First-principles data

Compound; Case; Theory; Remark; Core-level Hf 4f7/2 binding-energy shift (relative to Hf bonded to 4 N in gaseous Hf(NEtMe)4) [eV]
α-cristobalite SiO2(101) slab with single (Q3) silanols at a coverage of 4.9 nm⁻²; "Hf atom (in C6H16HfN2; bonded to 2 N, and to 2 O of the surface) of the adsorbed product of the step O-H* + O-Hf(NEtMe)3* → (O)2Hf(NEtMe)2* + HNEtMe (earlier: Hf(NEtMe)4 binds at O-H and loses NEtMe as HNEtMe), θ = 0.61 nm⁻²"; HSE06 ΔSCF on r2SCAN+rVV10 geometries; "not checked against measurements; the product may have lower forms; less sure for a transition metal in a compound"; 1.66